Computed values

## gaseous Y(NMe2)2(OH), name: bis(dimethylamido)(hydroxo)yttrium
binary-encounter-Bethe (BEB) theory on Hartree-Fock orbitals with an ωB97M-V threshold results
remark: not checked against measurements
electron-impact total ionization cross section (TICS) at 8 eV: 0.103 Å²
electron-impact total ionization cross section (TICS) at 10 eV: 0.773 Å²
electron-impact total ionization cross section (TICS) at 12 eV: 1.63 Å²
electron-impact total ionization cross section (TICS) at 15 eV: 3.62 Å²
electron-impact total ionization cross section (TICS) at 20 eV: 8.17 Å²
electron-impact total ionization cross section (TICS) at 30 eV: 14.8 Å²

## COOH adsorbed on Ir(211) precovered with 1.6 hfac per nm², 1.82 nm² cell, hfac: hexafluoroacetylacetonate
rev-vdW-DF2 results
nearest-neighbour O_ads–Ir_surf distance: 2.11 Å
nearest-neighbour C_ads–Ir_surf distance: 1.99 Å
longest intra-adsorbate O-C bond length: 1.33 Å
d_O–H of the adsorbed species: 0.98 Å

## pristine Cu2O(111), surface Cu atom (bonded to O, and to N of the adsorbate; 0.4 Å below the adsorbate-free surface's top heavy atom; one of 2 alike) beside intact adsorbed HfCp(NMe2)3, adsorbed at a surface density of 0.81 × 10¹⁴ per cm²
r2SCAN+rVV10 results
remark: another termination may be more stable; the surface is metastable, as it has a lower form; partly dissociated, with a bond stretched by over 18%
internuclear distance of the copper-oxygen bond: 1.87 Å
d(Cu–N_ads): 1.94 Å

## perovskite BaTiO3:Pb (2 Pb_Ba per 8 f.u.), stress-free monoclinic Cm structure, one SQS configuration
r2SCAN+rVV10 results
remark: not checked against measurements
largest O displacement magnitude u_max from ideal positions: 0.04 Å

## substitutional P on the Ta site in amorphous Ni50Ta50, averaged over sites
r²SCAN results
remark: this method missed its lab check; a learned potential made the glass; only 1 site gave a value; sites were chosen for an easy hop of the host's atom
vacancy-mechanism activation energy referenced to Ta self-diffusion, ΔEm − Eb with Eb positive for attraction: 0.74 eV

## Si(110):H (1 H per top Si), etch step (*Si)SiCl3 → *SiCl + SiCl2(g) (SiCl2 leaving; once the site has reacted with 2 HCl), A_cell = 1.25 nm²
HSE06-D3(BJ)//r2SCAN+rVV10 results
remark: not checked against measurements; may include the relief of strain in an etched pit; other bonds change too
reaction energy to the pre-desorption adsorbed state: -0.58 eV

## InGaZnO4 quenched into the amorphous state at 3 K ps⁻¹, In atom (neighbours O at 2.07, 2.16, 2.23 and 2.24 Å; nearest metal In at 3.17 Å; 1.92 Å from the defect) with the most spin in its sphere at an O vacancy holding one H (charge 0; as H on metal; the missing O was bonded to 2 In and 1 Zn; nearest metals In at 1.9 Å, In at 2.1 Å, Zn at 2.1 Å, Ga at 3.3 Å and Zn at 3.4 Å)
r²SCAN results
remark: not checked against measurements; a learned potential made the glass; it may ionize in a larger cell; this method's Ga and In couplings were 30 to 70% too small in two measured radicals; the isotropic part lacks core polarization; this form is never the stable one in HSE06
¹¹⁵In isotropic hyperfine coupling constant: 3457 MHz
¹¹⁵In hyperfine interaction along the principal axis of weakest coupling: 3403 MHz
¹¹⁵In hyperfine coupling tensor principal component (intermediate in magnitude): 3409 MHz
principal ¹¹⁵In hyperfine coupling constant of greatest magnitude: 3559 MHz

## aluminum (110) (clean starting surface, added oxygen coverage 8.9 nm⁻²), recoil ejection of O from the surface, outward normal impulse on an outermost oxygen atom bound to the surface via 2 aluminum neighbors, recoil energy 11.0 eV, one trajectory in a 0.90 nm² simulation cell at 0 K
r2SCAN molecular dynamics results
net potential-energy increase ΔEp after 60.84 fs: 9.15 eV
net potential-energy increase ΔEp after 79.02 fs: 9.18 eV

## In-Zn-O in the amorphous phase (In:Zn at. ratio 5:1), O atom (of a hydroxyl; neighbours In at 2.27 Å (which has 5 O), In at 2.39 Å (6 O), In at 2.43 Å (6 O); H at 0.976 Å; 0.98 Å from the defect) at interstitial H (charge +1; as a hydroxyl; nearest metals In at 2.4 Å, In at 2.5 Å, In at 2.6 Å, In at 2.8 Å and In at 3.3 Å), broadening width 1 eV, energies corrected to reproduce the experimental peak in ZnO
r2SCAN with a full core hole results
remark: such values missed their lab check; a learned potential made the glass
onset energy of the oxygen K-edge NEXAFS spectrum at the 0.25 Mb level: 532.93 eV
O K-edge XAS intensity-weighted average energy (IWAE, 528–548 eV): 538.75 eV
photon energy of the 1st of 2 absorption maxima at the oxygen K edge: 535.7 eV
position of the 2nd of 2 oxygen K-edge absorption peaks: 538.6 eV

## homogeneous gas reaction in which SiBr4 and In(CH3)3 swap ligands to yield SiBr3CH3 and In(CH3)2Br
r2SCAN-D4//ωB97X-D3(BJ) results
remark: not checked against measurements
enthalpy of the singlet transition state relative to the separated reactants at 298 K: 89.1 kJ mol⁻¹

## hydroxylated h-La2O3(0001) with 10.0 OH/nm², reaction OH* + NH3 → NH2* + H2O (surface group's replacement), in-plane supercell area 1.20 nm²
HSE06-D3(BJ)//r2SCAN+rVV10 results
remark: not checked against measurements; a higher saddle may lie on the way; a lower path may exist; the product isn't quite the equation's; the saddle covers only a later part of the step
forward reaction barrier from the adsorbed state: 1.31 eV
energy of the transition state above the separated reactants: 0.71 eV

## β-Ga2O3 in C2/m, Rh on Ga's site, charge +2, spin 1, on the Ga site with 6 O at a mean 2.00 Å, about Cs symmetry, nucleus: O with 3 Ga at 1.93 to 2.18 Å and 1 Rh at 1.94 Å, 1.94 Å from the atom with the most spin
r2SCAN on HSE06 geometries results
remark: in a test radical the isotropic part was over 25% off the all-electron value
¹⁷O isotropic hyperfine coupling constant: -4.73 MHz
¹⁷O anisotropic hfi parameter (A∥ − a)/2: 3.67 MHz